formula	space group	case	theory	remark	first plasmon energy Ep (best-conducting or mean polarisation) [eV]
Zn2NiBa16Si29	Pmm2, no. 25	wavelength: 633, thickness: 10	r²SCAN+rVV10, for the best-conducting or the mean polarisation	above a zero of ε1 at 2.14 eV that is too damped to count	11.80
indium antimony telluride	Immm, no. 71	-	r²SCAN+rVV10, for the best-conducting or the mean polarisation	above a zero of ε1 at 1.39 eV that is too damped to count	14.10
Sc3S4	C2/m, no. 12	-	r²SCAN, for the best-conducting or the mean polarisation	-	1.47
Nb4N5	I4/m	-	r²SCAN, for the best-conducting or the mean polarisation	above a zero of ε1 at 2.67 eV that is too damped to count	15.49